| Formula | System | Theory | Isotropic on-site force constant of Mn [eV/Å²] |
|---|---|---|---|
| beta-silicon carbide | interstitial manganese atom, +2 charge state with 5 unpaired e⁻ | HSE06 | 26.1 |